Computed values

MnCo5Ge2 in P4/mmm, no. 123, (113)-oriented surface | DFT-r2SCAN | surface energy γ: 2.0 J m-2
Hf2N in R-3m, no. 166, (0001)-oriented surface | r²SCAN+rVV10 | vacuum work function: 4.8 eV
cinnabar (HgS) in P3121, temperature: 900, bands: hse06, carriers: electrons, doping: 19 | strained cells' levels (r²SCAN, without spin-orbit coupling) | deformation potential constant E_1 for electrons: 1.7 eV
Ti6AlC4 in Cmcm | DFT-r2SCAN | net spin moment: 0.0 μB per atom